Computed values

At the transition-state theory on optB88-vdW//r2SCAN+rVV10 (no better than guessing on published processes) level, the initial uptake of (cyclopentadienyl)tris(dimethylamido)hafnium after the inhibitor (dimethylamino)trimethylsilane (100 Pa; a layer with a one-molecule gap in each cell wherever it stays) on bare Ru(0001) versus amorphous HfO2 with 6.7 OH per nm² (precursor at 10 Pa) (remark: r2SCAN+rVV10 missed its lab check on sticking probabilities; first steps on ideal surfaces, not a film's selectivity; one patch of a glass that a learned potential made; this approach missed its lab check on selectivity; uptake on HfO2 is rough) shows a log10 of the relative uptake rate on Ru(0001) versus HfO2 at 250 °C of 5.6.